DFT results

| Crystal | Space group | System | Functional | Remark | Ionization energy [eV] |
|---|---|---|---|---|---|
| orthorhombic ordered SnS$_{0.5}$Se$_{0.5}$ | Pmc2$_{1}$ | 2D slab, 3-layer slab | r²SCAN+rVV10 | doubtful | 4.61 |